DFT-r2SCAN predicts that ordered Ti2Ga0.5Al2.5 (space group #83) has an interband ε2 (0.5 eV) of 67, an interband ε2 (0.75 eV) of 45, an interband ε2 (1 eV) of 31, an interband ε2 (1.25 eV) of 29, an interband ε2 (1.5 eV) of 27 and an interband ε2 (2 eV) of 18.